DFT results

Crystal, Space group, Theory, Remark, Energy relative to the P-62m order with 50% unlike pairs [meV/atom]
hexagonal Cr2MoN3, "P-62c, hexagonal", BLYP, doubtful: it includes the strain energy of another functional's geometry, -17.22